DFT results

amorphous InGaZnO₄ cooled from the melt at 3 K/ps, O atom (bonded to 2 In and 2 Zn; 3.01 Å from the defect) at interstitial H (charge -1; as a hydroxyl; nearest metals Zn at 2.5 Å, In at 2.6 Å, In at 2.7 Å, In at 2.7 Å and In at 2.7 Å) | LAK on r2SCAN geometries (remark: such values missed their lab check; a learned potential made the glass; metals trap two of the electrons, and in HSE06 such forms are almost never as stable as charge +1; includes a lasting rearrangement of the glass) | ¹⁷O quadrupolar coupling constant C_Q: -1.15 MHz
amorphous In2O3, O atom (bonded to 4 In; 3.36 Å from the defect) at an O vacancy holding one H (charge +1; as H on metal; the missing O was bonded to 4 In; nearest metals In at 2.3 Å, In at 2.4 Å, In at 2.5 Å, In at 2.5 Å and In at 3.0 Å) | DFT (r2SCAN) (remark: such values missed their lab check; a learned potential made the glass) | ¹⁷O quadrupolar coupling constant C_Q: 1.79 MHz | asymmetry parameter of the nuclear quadrupole interaction: 0.27
a-InZnO (In:Zn = 1:2), O atom (bonded to 1 In and 4 Zn; 3.49 Å from the defect) at interstitial H (charge +1; as a hydroxyl; nearest metals Zn at 2.3 Å, Zn at 2.4 Å, Zn at 2.6 Å, Zn at 2.6 Å and Zn at 2.6 Å) | LAK on r2SCAN geometries (remark: such values missed their lab check; a learned potential made the glass) | ¹⁷O quadrupolar coupling constant C_Q: -1.47 MHz
a-GaZnO (Ga:Zn = 5:1), O atom (bonded to 3 Ga; 3.15 Å from the defect) at an O vacancy (charge +2; the missing O was bonded to 3 Ga; nearest metals Ga at 2.1 Å, Ga at 2.6 Å, Ga at 2.7 Å, Ga at 2.9 Å and Ga at 3.8 Å) | HSE06 on r2SCAN geometries (remark: such values missed their lab check; a learned potential made the glass; includes a lasting rearrangement of the glass) | ¹⁷O quadrupolar coupling constant C_Q: 4.56 MHz
amorphous 1:2:1 indium-gallium-zinc oxide, O atom (bonded to 1 In and 2 Zn; to 1 In, 1 Ga and 2 Zn without the defect; 2.30 Å from the defect) at an O vacancy (charge +2; the missing O was bonded to 1 In, 1 Ga and 1 Zn; nearest metals In at 2.1 Å, Zn at 2.3 Å, Ga at 2.6 Å, Ga at 3.7 Å and Ga at 3.9 Å) | HSE06 on r2SCAN geometries (remark: such values missed their lab check; a learned potential made the glass) | ¹⁷O quadrupolar coupling constant C_Q: 6.77 MHz
amorphous In-Ga-Zn oxide (In:Ga:Zn = 2:1:3), O atom (bonded to 2 In, 1 Ga and 1 Zn; to 1 In, 1 Ga and 1 Zn without the defect; 3.48 Å from the defect) at interstitial H (charge +1; as a hydroxyl; nearest metals Ga at 2.2 Å, Zn at 2.4 Å, Zn at 2.6 Å, Ga at 2.9 Å and In at 2.9 Å) | LAK on r2SCAN geometries (remark: such values missed their lab check; a learned potential made the glass) | ¹⁷O quadrupolar coupling constant C_Q: -3.78 MHz
a-InZnO (In:Zn = 5:1), O atom (bonded to 3 In and 1 Zn; 2.25 Å from the defect) at interstitial H (charge -1; as H on metal; nearest metals In at 1.7 Å, In at 2.5 Å, In at 3.1 Å, In at 3.3 Å and In at 3.4 Å) | HSE06 on r2SCAN geometries (remark: such values missed their lab check; a learned potential made the glass; usually not the lowest form at this charge; includes a lasting rearrangement of the glass) | ¹⁷O quadrupolar coupling constant C_Q: 4.06 MHz
a-InGaO (In:Ga = 1:2), O atom (bonded to 1 In and 2 Ga at 1.89 to 2.09 Å), defect-free, quenched sample 5 | DFT (r2SCAN) (remark: such values missed their lab check; a learned potential made the glass) | ¹⁷O quadrupolar coupling constant C_Q: 4.53 MHz | asymmetry parameter of the nuclear quadrupole interaction: 0.41
amorphous In-Ga oxide (In:Ga = 1:5), O atom (bonded to 1 In and 2 Ga; 2.67 Å from the defect) at interstitial H (charge -1; as H on metal; nearest metals In at 1.8 Å, In at 2.0 Å, Ga at 2.8 Å, Ga at 2.8 Å and In at 3.2 Å) | DFT (r2SCAN) (remark: such values missed their lab check; a learned potential made the glass; usually not the lowest form at this charge; includes a lasting rearrangement of the glass) | ¹⁷O quadrupolar coupling constant C_Q: 3.60 MHz | asymmetry parameter of the nuclear quadrupole interaction: 0.37
Ga₂O₃ (amorphous), O atom (bonded to 3 Ga; 3.42 Å from the defect) at interstitial H (charge +1; as a hydroxyl; nearest metals Ga at 2.5 Å, Ga at 2.5 Å, Ga at 2.6 Å, Ga at 2.8 Å and Ga at 2.8 Å) | HSE06 on r2SCAN geometries (remark: such values missed their lab check; a learned potential made the glass; the sign means little, as η is near 1) | ¹⁷O quadrupolar coupling constant C_Q: -4.96 MHz
amorphous 1:4:1 indium-gallium-zinc oxide, O atom (bonded to 1 In, 2 Ga and 1 Zn; 3.36 Å from the defect) at interstitial H (charge -1; as H on metal; nearest metals Ga at 1.8 Å, In at 1.9 Å, Ga at 2.8 Å, Ga at 3.0 Å and Zn at 3.2 Å) | LAK on r2SCAN geometries (remark: such values missed their lab check; a learned potential made the glass; usually not the lowest form at this charge) | ¹⁷O quadrupolar coupling constant C_Q: -3.27 MHz
a-InGaO (In:Ga = 3:1), O atom (bonded to 4 In; 3.89 Å from the defect) at an O vacancy holding two H (charge 0; as two H on metals; the missing O was bonded to 2 In and 2 Ga; nearest metals Ga at 1.8 Å, In at 2.3 Å, Ga at 2.5 Å, In at 2.6 Å and Ga at 3.5 Å) | DFT (r2SCAN) (remark: such values missed their lab check; a learned potential made the glass) | ¹⁷O quadrupolar coupling constant C_Q: -1.90 MHz | asymmetry parameter of the nuclear quadrupole interaction: 0.51
a-GaZnO (Ga:Zn = 1:1), O atom (bonded to 3 Ga at 1.84 to 1.93 Å), defect-free, quenched sample 4 | DFT (r2SCAN) (remark: such values missed their lab check; a learned potential made the glass) | ¹⁷O quadrupolar coupling constant C_Q: 6.05 MHz | asymmetry parameter of the nuclear quadrupole interaction: 0.20
amorphous Ga-Zn oxide (Ga:Zn = 2:1), O atom (bonded to 2 Ga and 1 Zn; 2.48 Å from the defect) at an O vacancy holding one H (charge -1; as H on metal; the missing O was bonded to 2 Ga and 2 Zn; nearest metals Ga at 1.8 Å, Zn at 2.1 Å, Zn at 2.1 Å, Ga at 2.4 Å and Ga at 3.3 Å) | DFT (r2SCAN) (remark: such values missed their lab check; a learned potential made the glass; metals trap two of the electrons; includes a lasting rearrangement of the glass) | ¹⁷O quadrupolar coupling constant C_Q: 5.43 MHz | asymmetry parameter of the nuclear quadrupole interaction: 0.35
amorphous In-Ga-Zn oxide (In:Ga:Zn = 3:2:1), O atom (bonded to 3 In and 1 Ga; 3.60 Å from the defect) at interstitial H (charge -1; as H on metal; nearest metals Ga at 1.6 Å, Ga at 2.9 Å, In at 3.0 Å, Zn at 3.5 Å and Ga at 3.5 Å) | LAK on r2SCAN geometries (remark: such values missed their lab check; a learned potential made the glass; usually not the lowest form at this charge) | ¹⁷O quadrupolar coupling constant C_Q: -1.28 MHz
a-InGaO (In:Ga = 2:1), O atom (bonded to 2 In and 1 Ga; 3.34 Å from the defect) at an O vacancy (charge +2; the missing O was bonded to 2 In and 1 Ga; nearest metals In at 2.2 Å, In at 2.2 Å, Ga at 2.9 Å, In at 3.1 Å and Ga at 3.2 Å) | LAK on r2SCAN geometries (remark: such values missed their lab check; a learned potential made the glass) | ¹⁷O quadrupolar coupling constant C_Q: 2.99 MHz
amorphous In-Ga oxide (In:Ga = 1:1), O atom (bonded to 2 In and 1 Ga; 3.29 Å from the defect) at an O vacancy (charge 0; the missing O was bonded to 3 In and 1 Ga; nearest metals Ga at 1.6 Å, In at 2.1 Å, In at 2.6 Å, In at 2.6 Å and Ga at 3.6 Å) | DFT (r2SCAN) (remark: such values missed their lab check; a learned potential made the glass) | ¹⁷O quadrupolar coupling constant C_Q: 1.81 MHz | asymmetry parameter of the nuclear quadrupole interaction: 0.46
amorphous 3:1:1 indium-gallium-zinc oxide, O atom (bonded to 3 In and 1 Zn; 3.05 Å from the defect) at an O vacancy holding two H (charge +2; as one H on metal and a hydroxyl; the missing O was bonded to 1 In and 2 Ga; nearest metals Ga at 1.9 Å, Ga at 2.2 Å, In at 2.8 Å, In at 3.4 Å and In at 3.5 Å) | LAK on r2SCAN geometries (remark: such values missed their lab check; a learned potential made the glass) | ¹⁷O quadrupolar coupling constant C_Q: 3.43 MHz
a-InZnO (In:Zn = 2:1), O atom (bonded to 1 In and 2 Zn; 3.00 Å from the defect) at interstitial H (charge -1; as H on metal; nearest metals Zn at 1.8 Å, In at 1.9 Å, Zn at 2.3 Å, Zn at 2.9 Å and In at 3.5 Å) | LAK on r2SCAN geometries (remark: such values missed their lab check; a learned potential made the glass; usually not the lowest form at this charge) | ¹⁷O quadrupolar coupling constant C_Q: -2.67 MHz
amorphous 2:3:1 indium-gallium-zinc oxide, O atom (bonded to 2 In, 1 Ga and 1 Zn at 1.98 to 2.21 Å), defect-free, quenched sample 8 | DFT (r2SCAN) (remark: such values missed their lab check; a learned potential made the glass) | ¹⁷O quadrupolar coupling constant C_Q: -2.70 MHz | asymmetry parameter of the nuclear quadrupole interaction: 0.20
a-InZnO (In:Zn = 1:3), O atom (bonded to 4 Zn; 3.27 Å from the defect) at an O vacancy (charge +2; the missing O was bonded to 2 In and 2 Zn; nearest metals Zn at 2.1 Å, Zn at 2.5 Å, In at 2.5 Å, Zn at 2.9 Å and In at 2.9 Å) | HSE06 on r2SCAN geometries (remark: such values missed their lab check; a learned potential made the glass; includes a lasting rearrangement of the glass) | ¹⁷O quadrupolar coupling constant C_Q: 2.66 MHz
amorphous 1:3:6 indium-gallium-zinc oxide, O atom (bonded to 2 Ga and 1 Zn; 2.88 Å from the defect) at an O vacancy holding one H (charge +1; as H on metal; the missing O was bonded to 1 Ga and 3 Zn; nearest metals Zn at 1.6 Å, Ga at 2.3 Å, Zn at 2.5 Å, Ga at 3.0 Å and Zn at 3.2 Å) | DFT (r2SCAN) (remark: such values missed their lab check; a learned potential made the glass) | ¹⁷O quadrupolar coupling constant C_Q: 3.32 MHz | asymmetry parameter of the nuclear quadrupole interaction: 0.75